DFT results

Formula & Space group & Method & States at the Fermi level per eV per atom of its element (Ca 3d) & States at the Fermi level per eV per atom of its element (B 2p) \\
\hline
CaB6 (calcium boride) & Pm-3m, cubic & r²SCAN & 0.025 & 0.013 \\